the aqueous conversion of [Sc(C6H5O2)(H2O)6]²⁺ (pentagonal bipyramidal, singlet, ligand bound by 1 phenolic O, protonated at phenolic O) to [Sc(C6H5O2)(H2O)5]²⁺ (octahedral, singlet, ligand bound by 1 phenolic O, protonated at phenolic O) (balanced by liquid water; ligand, in any protonation state: catecholate) was studied in LC-ωPBE-D3(BJ)/SMD//B3LYP-D4 with no outer waters (remark: not checked against measurements), where its standard Gibbs free energy change at 25 °C equals -15.2 kJ mol⁻¹.

Within ωB97M-V/SMD//B3LYP-D4 with 12 explicit outer waters and a learned potential's vibrations, the aqueous conversion of [Ce(H2PO4)(OH)(H2O)6]²⁺ (square antiprismatic, singlet, ligand bound by 1 phosphoryl O, protonated at phosphoryl O ×2) to [Ce(H2PO4)(OH)(H2O)6]²⁺ (dodecahedral, singlet, ligand bound by 1 phosphoryl O, protonated at phosphoryl O ×2) (ligand, in any protonation state: phosphate) (remark: not checked against measurements; unsure by about 10 kJ/mol) is found to have a standard Gibbs free energy change at 25 °C of 7.0 kJ mol⁻¹.

Within r2SCAN-D4/SMD//B3LYP-D4 with no outer waters, the aqueous conversion of [TiCl4(OH)(H2O)]²⁻ (octahedral, doublet) to [TiCl4(OH)]²⁻ (trigonal bipyramidal, doublet) (mass-balanced with liquid-phase water) (remark: not checked against measurements) is found to have a standard Gibbs free energy change at 25 °C of 2.3 kJ mol⁻¹.

the aqueous conversion of [RuO(C3H2O4)(H2O)3] (octahedral, triplet, ligand bound by 2 carboxyl O) to [Ru(C3H2O4)(OH)2(H2O)2] (octahedral, singlet, ligand bound by 2 carboxyl O) (balanced by liquid water; ligand, in any protonation state: malonate) was studied in r2SCAN-D4/SMD//B3LYP-D4 with no outer waters (remark: not checked against measurements), where its standard Gibbs free energy change at 25 °C equals 23.8 kJ mol⁻¹.